transition-state theory on r²SCAN+rVV10 run on clean Si0.75Ge0.25(001)-2×1, strained to the lattice of Si (−1.0%), reaction Si2H6(g) → Si2H5* + H* (dissociative adsorption) at the two atoms of one dimer (bare Si and bare Si), 2.36 nm² cell (remark: this method missed its lab check on barriers; one random arrangement of the alloy) finished: log10 of the rate constant in s⁻¹ from the adsorbed state at 800 °C = 10.9, log10 of the rate constant in s⁻¹ from the adsorbed state at 1000 °C = 11.0
r²SCAN-D4//ωB97X-D3(BJ) run on dipolar dissociation (DD) channel e⁻ + RuO2F2 → F⁻ + [RuO2F]⁺ + e⁻ (gas phase) (remark: not checked against measurements; the double hybrid and the other functionals disagree; a ground state's spin is unsure) finished: thermochemical threshold at 0 K = 10.67 eV
LAK on r²SCAN geometries run on InGaZnO4 in a low-density amorphous state at 4.75 g/cm³, O atom (bonded to 1 In and 3 Zn; 3.95 Å from the defect) at interstitial H (charge -1; as a hydroxyl; nearest metals Zn at 2.4 Å, In at 2.6 Å, In at 2.6 Å, In at 2.9 Å and Zn at 3.2 Å) (remark: such values missed their lab check; a learned potential made the glass; it may ionize in a larger cell; metals trap two of the electrons, and in HSE06 such forms are almost never as stable as charge +1) finished: ¹⁷O quadrupolar coupling constant C_Q = 3.61 MHz
r²SCAN run on a-InGaZnO (In:Ga:Zn = 1:3:6), Zn atom (neighbours O at 1.96, 2.03, 2.21 and 2.27 Å; H at 1.63 Å; nearest metal Ga at 3.06 Å; 1.63 Å from the defect) at interstitial H (charge -1; as H on metal; nearest metals Zn at 1.6 Å, Zn at 1.7 Å, Ga at 2.3 Å, Zn at 2.8 Å and In at 3.1 Å) (remark: not checked against measurements; a learned potential made the glass; usually not the lowest form at this charge; without the cell's charged background, about 0.2 eV higher per unit of positive charge; with the core hole its sign may differ) finished: initial-state Zn 1s core-level binding energy shift relative to the Zn average in the defect-free film = 0.21 eV, initial-state Zn 1s core-level binding energy shift relative to the same atom in the defect-free structure = -0.40 eV
ωB97M-V/SMD//B3LYP-D4 run on aqueous cleavage of the Si-H bond of Si-H at a corner of a ten-atom cage cut from silicon and capped with H, as on a (111) face (a cluster model of silicon) by HF, 1 M etchant, +3 explicit H2O, direct reaction, no adduct formed (remark: this method missed its lab check; the change with temperature is unreliable) finished: maximum Gibbs energy rise from the reactants or any minimum to a later transition state at 80 °C = 136.5 kJ/mol, log10 of the per-bond transition state theory rate in s⁻¹ at 80 °C in 1 M etchant = -7.3
r²SCAN+rVV10 run on zinc blende AlN with B on 2.08% of the cation sites, stress-free, one quasi-random Al47BN48 cell finished: cell volume per cation = 20.59 Å3
scalar-relativistic r²SCAN run on pair of neutral Ne and Zr atoms in vacuum, lowest of the calculated electronic states finished: E(HOMO) at a distance of 1.1 Å = -3.91 eV, E(HOMO) at a distance of 1.2 Å = -3.74 eV, E(HOMO) at a distance of 1.3 Å = -3.58 eV, E(HOMO) at a distance of 1.4 Å = -3.51 eV, E(HOMO) at a distance of 1.5 Å = -3.49 eV, E(HOMO) at a distance of 1.6 Å = -3.04 eV
r²SCAN with semicore states run on a-InGaZnO (In:Ga:Zn = 4:2:3), In atom (bonded to 5 O at 2.08 to 2.23 Å), pristine, quenched model 2 (remark: such values missed their lab check, which had only other elements; a learned potential made the glass) finished: ¹¹⁵In quadrupolar coupling constant C_Q = 100 MHz
rev-vdW-DF2 run on reaction Ir(acac)3(g) + 3/2 Si2H6(g) → Ir(s) + 3 SiH3OC(CH3)(CHC(CH3)(O))(g), acac: acetylacetonate (remark: this method missed its lab check, putting depositions too far uphill) finished: reaction energy from total electronic energies = -2.00 eV, Gibbs free energy of reaction at 200 °C and 1 bar partial pressure of each gas = -2.59 eV, Gibbs free energy of reaction at 300 °C and 1 bar partial pressure of each gas = -2.71 eV, Gibbs free energy of reaction at 400 °C and 1 bar partial pressure of each gas = -2.83 eV
rev-vdW-DF2//r²SCAN+rVV10 run on S/Cu(111) with 1.5 S atoms nm⁻² adsorbed on the originally clean surface, reaction H2S(g) → S(surface) + H2(g), periodic surface cell, 0.66 nm² in area (remark: r2SCAN+rVV10 missed its lab check) finished: mean ΔE_rxn from zero up to this coverage = -1.21 eV
GGA-PBEsol run on β-Si3N4(0001) covered with NH2 (6.0 nm⁻²) and NH (6.0 nm⁻²), band of the antisymmetric deformation of CH3 bonded to Si (6 modes per cell) at the reacting site after the step N-H* + SiMe3Cl → N-SiMe3* + HCl, computational cell 1.5 nm² in area (remark: not checked against measurements; the product may have lower forms) finished: IR intensity per cell with the field normal to the surface = 6.1 km/mol
rev-vdW-DF2 run on MoI3 on the Mo/Si-terminated (110) surface of tetragonal MoSi2 (remark: this method missed its lab check on binding energies) finished: ΔG_ads (harmonic approximation, 200 °C, 10 Pa) = -4.30 eV, ΔG_ads (harmonic approximation, 300 °C, 10 Pa) = -4.00 eV, ΔG_ads (harmonic approximation, 400 °C, 10 Pa) = -3.70 eV
harmonic transition-state theory on RPBE//rev-vdW-DF2 run on step in which adsorbed CCHCHCHCCH2CH2CHO and adsorbed O react to give adsorbed CCHCHCHCCH2CH2CO and adsorbed OH on Rh(111) finished: 200 °C forward rate constant per site at unit coverages, log10(k/s⁻¹) = 5.1, 300 °C forward rate constant per site at unit coverages, log10(k/s⁻¹) = 6.6, 400 °C forward rate constant per site at unit coverages, log10(k/s⁻¹) = 7.6, lg(k_rev/s⁻¹) at 300 °C, site-normalised, unit coverages = 1.8
r²SCAN+rVV10//rev-vdW-DF2 run on CHCCHCCH* on Mo(321) (remark: the same calculation in rev-vdW-DF2 missed its lab check) finished: ΔE_form (ref. CH4(g) and H2(g)) = 4.23 eV
r²SCAN run on amorphous indium gallium oxide with an atomic In:Ga ratio of 3:1, In atom (bonded to 6 O; 3.93 Å from the defect) at an O vacancy (charge +2; the missing O was bonded to 1 In and 2 Ga; nearest metals Ga at 2.1 Å, In at 2.3 Å, Ga at 2.8 Å, In at 3.4 Å and Ga at 3.4 Å) (remark: such values missed their lab check, which had only other elements; a learned potential made the glass; includes a lasting rearrangement of the glass) finished: ¹¹⁵In quadrupolar coupling constant C_Q = -266 MHz, η_Q = 0.26
scalar-relativistic PBE0 run on an isolated pair of neutral Sc and Re atoms, lowest electronic state found, classical scattering by the repulsive part of the potential, by centre-of-mass energy (remark: not checked against measurements) finished: diffusion cross-section Q⁽¹⁾ at E = 100 eV = 3.98 Å², diffusion cross-section Q⁽¹⁾ at E = 300 eV = 2.60 Å², diffusion cross-section Q⁽¹⁾ at E = 1000 eV = 1.48 Å², diffusion cross-section Q⁽¹⁾ at E = 3000 eV = 0.788 Å²
r²SCAN on HSE06 geometries run on rutile stannic oxide [P42/mnm], fluorine-vacancy pair (F_O–V_Sn), charge -2, spin 1/2, about C1 symmetry, nucleus: Sn with 6 O at 2.02 to 2.08 Å, 2.07 Å from the atom with the most spin (remark: the isotropic part lacks core polarization) finished: a_iso(¹¹⁹Sn) = 252 MHz, anisotropic ¹¹⁹Sn hyperfine coupling constant b (A∥ = a + 2b) = 5.52 MHz
r²SCAN-D4/SMD//B3LYP-D4 run on aqueous reaction CH3COOH + Ga(OH)2(PH2)(H2O) → Ga(OH)2(OC(O)(CH3))(H2O) + PH3, 1 M undissociated species in pure water, implicit solvent only (remark: checked against only a few measurements) finished: ΔG of reaction (25 °C) = -35.8 kJ/mol
scalar-relativistic ωB97M-V run on pair of neutral P and Co atoms in vacuum, zero of energy at infinitely separated atoms, lowest electronic state obtained (remark: not checked against measurements) finished: interaction energy ΔE_int at 1.8 Å = -1.204 eV, interaction energy ΔE_int at 2 Å = -1.744 eV
PBE0-D3(BJ)/SMD//B3LYP-D4 with 12 explicit outer waters run on the aqueous equilibrium [NbOCl(OH)2(H2O)2] + Cl⁻ + H⁺ ⇌ [NbOCl2(OH)(H2O)2] + H2O (remark: not checked against measurements, and ωB97M-V/SMD's mean absolute error on binding constants is 1.8 log units) finished: log_10 K (25 °C) = -1.9
LAK on r²SCAN geometries run on a-InGaZnO (In:Ga:Zn = 2:3:1), O atom (bonded to 2 In, 1 Ga and 1 Zn at 1.88 to 2.21 Å), pristine, quenched model 2 (remark: such values missed their lab check; a learned potential made the glass) finished: ¹⁷O quadrupolar coupling constant C_Q = 2.36 MHz
PBEsol on rescaled r²SCAN geometries run on cubic vanadium metal [Im-3m], N bound to a monovacancy, equilibrated vacancies, P_NH3 = P_H2 = 1 bar, provided no compound phase forms (remark: not checked against measurements; run without spin, though r2SCAN would give the crystal moments; a site further from the vacancy may bind it more; beyond the dilute limit, so only a formal value) finished: log10 of the equilibrium concentration of dissolved N in atoms per host atom at 400 °C = -0.5, log10 of the equilibrium concentration of dissolved N in atoms per host atom at 800 °C = 0.6
harmonic transition-state theory on optB88-vdW//rev-vdW-DF2 run on the reaction CNH2* → NH2* + C* on Ru/Si-terminated CsCl-type RuSi(110) (remark: the same calculation in rev-vdW-DF2 missed its lab check on barriers; the surface itself rearranges; a lower minimum than the products' lies just after the saddle) finished: lg(k_rev/s⁻¹) at 300 °C, site-normalised, unit coverages = 5.7
LDA run on polar orthorhombic Hf0.5Zr0.5O2 with both Ge substitution (6.25% of cation sites) and uncompensated O-site vacancies (3.12% of O sites), stress-free boundary conditions, one quasirandom Hf15Zr15Ge2O62 simulation cell, whole-cell polarization switching that swaps polar and spacer layers (remark: the same calculation in r2SCAN+rVV10 missed its lab check; real films switch at far lower fields) finished: theoretical intrinsic coercivity from the steepest slope of the polarization-reversal path, forward = 10.0 MV/cm, backward intrinsic coercive field (maximum-slope estimate from the switching path) = 4.1 MV/cm